Zr6CoBi2 [P-62m], O in an interstitial position by DFT (r2SCAN) => O binding energy (one added atom) 4.61 eV, relaxation volume Ω_rel of an interstitial oxygen atom 11.0 Å³, M_tot(host cell + one O atom) − M_tot(host cell) 0.53 μB